Computed values

Co2PdSe4 (C2/m) / DFT (r2SCAN) / net magnetization: 0.00 Bohr magnetons per atom
Cs2UI4F2 (C2/m) / r²SCAN+U / magnetic moment at the U site: 1.57 μ_B / magnetic moment at the F site: -0.04 μ_B
C4H10Cl4O2W (Cc) / r²SCAN+rVV10 shifted to the HSE06 gap / computed absorption onset energy minus bandgap: 0.01 eV / photon energy hν at the 10 per micron onset of direct absorption: 4.29 eV / α_direct at λ = 589 nm: 0.24 per μm / η_max of an ideal 0.5 μm thick solar cell (direct transitions only): 7.7 %
C20H24N2 (P-1) / r²SCAN+rVV10 / energy above hull (E_hull): 134 meV per atom / cohesion energy: 4.83 eV per atom / mass density: 1.21 g/cc
YCoRh2B (P4/mmm) / DFT (r2SCAN) / average imaginary part of the interband relative permittivity (800–2500 nm): 18
Mo3MnAl2C2 (P3m1) / DFT (r2SCAN) / magnetic moment at the Mn site: 2.31 μ_B
SrRhCuSb2 (P4/nmm) / DFT (r2SCAN) / ΔH_f: -0.60 eV per atom
PbGeO3 (R-3) / DFT (r2SCAN) / ΔH_f: -1.65 eV per atom
Pt8B2P (C2/m) / DFT (r2SCAN) / total DOS at the Fermi energy calculated with SOC: 0.42 per eV per atom / cohesive energy per atom with spin-orbit coupling (SOC): 5.40 eV per atom
Ag2Au4In (I4/mmm) / DFT (r2SCAN) / Im ε_inter at ħω = 0.5 eV: 114 / Im ε_inter at ħω = 0.75 eV: 44 / Im ε_inter at ħω = 1 eV: 31 / Im ε_inter at ħω = 1.25 eV: 17 / Im ε_inter at ħω = 1.5 eV: 11 / Im ε_inter at ħω = 2 eV: 6.9
Y3Rh9Sn3As2 (P-62m) / DFT (r2SCAN) / 4d orbital population per Y atom (occupied states): 2.0 / normalized first moment of the occupied Y 4d projected density of states about E_F: -3.08 eV / 4d orbital population per Rh atom (occupied states): 8.4 / normalized first moment of the occupied Rh 4d projected density of states about E_F: -2.79 eV / 5s orbital population per Sn atom (occupied states): 1.3 / normalized first moment of the occupied Sn 5s projected density of states about E_F: -8.55 eV
Ca2GeSi (P21/m) / DFT (r2SCAN) / bulk modulus K: 54 GPa